{"compound": "methyl-terminated amorphous SiO₂ with residual OH (2.8 Si-CH₃ and 1.4 OH per nm²), a model of SiOCH", "system": "reaction O-H* + Ru(EtCp)2 → O-Ru(EtCp)* + EtCpH (Ru(EtCp)2 = bis(ethylcyclopentadienyl)ruthenium) at a full inhibitor layer of methanesulfonic acid (bound by MeSO3H + OH* → CH3SO3* + H2O; 0.7 per nm²), at a gas pressure of 10 Pa, in a 1.45 nm² simulation cell", "method": "transition-state theory on HSE06-D3(BJ)//r2SCAN+rVV10", "remark": "not checked against measurements; one patch of a glass that a learned potential made; the slab may have a lower form; with estimated vibrations", "base-10 logarithm of the per-site net rate in s⁻¹ at 150 °C, assuming no competing reactions": -23.6, "base-10 logarithm of the per-site net rate in s⁻¹ at 250 °C, assuming no competing reactions": -18.8, "base-10 logarithm of the per-site net rate in s⁻¹ at 350 °C, assuming no competing reactions": -15.9}
{"compound": "pristine (100) surface of TiN", "system": "reaction toluidine → C7H8N* + H* (by C-H scission, on the surface's metal atoms; toluidine = p-toluidine), at a gas pressure of 10 Pa, in a 1.16 nm² simulation cell", "method": "transition-state theory on optB88-vdW//r2SCAN+rVV10", "remark": "r2SCAN+rVV10 missed its lab check on sticking probabilities; assumes that the H is carried off", "base-10 logarithm of the per-site net rate in s⁻¹ at 150 °C, assuming no competing reactions": -4.3, "base-10 logarithm of the per-site net rate in s⁻¹ at 250 °C, assuming no competing reactions": -1.8, "base-10 logarithm of the per-site net rate in s⁻¹ at 350 °C, assuming no competing reactions": -1.6, "base-10 logarithm of the per-site net rate in s⁻¹ at 450 °C, assuming no competing reactions": -1.5}
{"compound": "amorphous Al2O3 with 7.2 OH per nm²", "system": "reaction [C6H5S]* + Mo(CO)6 → [C6H5S]Mo(CO)5* + CO at a full inhibitor layer of benzenethiol (bound by PhSH + OH* → C6H5S* + H2O; 2.7 per nm²), 1.11 nm² cell, gas at 10 Pa", "method": "transition-state theory on HSE06-D3(BJ)//r2SCAN+rVV10", "remark": "not checked against measurements; from a constrained structure, not a true saddle; one patch of a glass that a learned potential made; the slab has a lower form; with estimated vibrations", "base-10 logarithm of the per-site net rate in s⁻¹ at 150 °C, assuming no competing reactions": -6.4, "base-10 logarithm of the per-site net rate in s⁻¹ at 250 °C, assuming no competing reactions": -5.2, "base-10 logarithm of the per-site net rate in s⁻¹ at 350 °C, assuming no competing reactions": -4.4}
{"compound": "a-Si₃N₄ slab terminated by NH₂ (4.3 nm⁻²) and NH (4.3 nm⁻²)", "system": "reaction N-H* + MoO2Cl2 → N-MoO2Cl* + HCl at a full inhibitor layer of trichloro(propyl)silane (bound by Si(nPr)Cl3 + H* → SiC3H7Cl2* + HCl; 2.6 per nm²), less one molecule per cell,, at a gas pressure of 10 Pa, in a 1.16 nm² simulation cell", "method": "transition-state theory on optB88-vdW//r2SCAN+rVV10", "remark": "not checked against measurements; from a constrained structure, not a true saddle; its edge-sharing tetrahedra may be unusually reactive; one patch of a glass that a learned potential made; the slab has a lower form; with estimated vibrations", "base-10 logarithm of the per-site net rate in s⁻¹ at 250 °C, assuming no competing reactions": -4.9, "base-10 logarithm of the per-site net rate in s⁻¹ at 400 °C, assuming no competing reactions": -3.8, "base-10 logarithm of the per-site net rate in s⁻¹ at 550 °C, assuming no competing reactions": -3.1}
{"compound": "clean Ru(0001)", "system": "reaction HfCpCl3 → Hf(C5H5)Cl2* + Cl* (HfCpCl3 = trichloro(cyclopentadienyl)hafnium) at a full inhibitor layer of aniline (bound by aniline → C6H6N* + ½ H2; 1.9 per nm²), less one molecule per cell,, at a gas pressure of 10 Pa, in a 1.57 nm² simulation cell", "method": "transition-state theory on r2SCAN+rVV10", "remark": "not checked against measurements; an unconfirmed saddle; the product can fall back, so it assumes a further step that takes 1 s; with estimated vibrations", "base-10 logarithm of the per-site net rate in s⁻¹ at 150 °C, assuming no competing reactions": 4.0, "base-10 logarithm of the per-site net rate in s⁻¹ at 250 °C, assuming no competing reactions": 3.7, "base-10 logarithm of the per-site net rate in s⁻¹ at 350 °C, assuming no competing reactions": 3.3}
{"compound": "non-crystalline HfO₂ with 6.7 surface OH groups per square nanometer", "system": "reaction O-[C5H13O2Si]* + MoO2Cl2 → O-MoOCl2(O[C5H13O2Si])* at a full inhibitor layer of trimethoxy(propyl)silane (bound by Si(nPr)(OMe)3 + H* → SiC5H13O2* + CH4O; 2.5 per nm²), at a gas pressure of 10 Pa, in a 1.19 nm² simulation cell", "method": "transition-state theory on rev-vdW-DF2//r2SCAN+rVV10", "remark": "not checked against measurements; an unconfirmed saddle; one patch of a glass that a learned potential made; the product can fall back, so it assumes a further step that takes 1 s; with estimated vibrations", "base-10 logarithm of the per-site net rate in s⁻¹ at 250 °C, assuming no competing reactions": -13.4, "base-10 logarithm of the per-site net rate in s⁻¹ at 400 °C, assuming no competing reactions": -13.5, "base-10 logarithm of the per-site net rate in s⁻¹ at 550 °C, assuming no competing reactions": -13.5}
{"compound": "clean Cu(111)", "system": "reaction Ru(EtCp)2 → Ru(EtCp)* + EtCp* (Ru(EtCp)2 = bis(ethylcyclopentadienyl)ruthenium) at a full inhibitor layer of methanesulfonic acid (bound by MeSO3H → CH3SO3* + ½ H2; 5.4 per nm²), less one molecule per cell,, at a gas pressure of 10 Pa, in a 1.48 nm² simulation cell", "method": "transition-state theory on r2SCAN+rVV10", "remark": "not checked against measurements; a surface atom is drawn up, over an unknown barrier; from a constrained structure, not a true saddle; the final products' energy is unknown; the inhibitors move aside, over an unknown barrier; the reference layer relaxed to a lower form; with estimated vibrations", "base-10 logarithm of the per-site net rate in s⁻¹ at 150 °C, assuming no competing reactions": -27.0, "base-10 logarithm of the per-site net rate in s⁻¹ at 250 °C, assuming no competing reactions": -22.0, "base-10 logarithm of the per-site net rate in s⁻¹ at 350 °C, assuming no competing reactions": -18.5}
{"compound": "bare W(110)", "system": "reaction Mo(NtBu)2(NMe2)2 → Mo(NtBu)(NMe2)2* + NtBu* (Mo(NtBu)2(NMe2)2 = bis(tert-butylimido)bis(dimethylamido)molybdenum) at a full inhibitor layer of ethanol (bound by EtOH → C2H5O* + ½ H2; 6.7 per nm²), 1.48 nm² cell, gas at 10 Pa", "method": "transition-state theory on r2SCAN+rVV10", "remark": "not checked against measurements; a structure isn't fully relaxed; from a constrained structure, not a true saddle; its electronic state is in doubt; the final products' energy is unknown; the inhibitors move aside, over an unknown barrier; with estimated vibrations", "base-10 logarithm of the per-site net rate in s⁻¹ at 150 °C, assuming no competing reactions": -89.8, "base-10 logarithm of the per-site net rate in s⁻¹ at 250 °C, assuming no competing reactions": -73.9, "base-10 logarithm of the per-site net rate in s⁻¹ at 350 °C, assuming no competing reactions": -63.1}